formula & symmetry & theory & mean phonon frequency (Ba) [cm-1] & mean phonon frequency (Cr) [cm-1] & mean phonon frequency (N) [cm-1] \\
\hline
Ba5CrN5 & C2/m & r2SCAN+rVV10 & 97 & 414 & 401 \\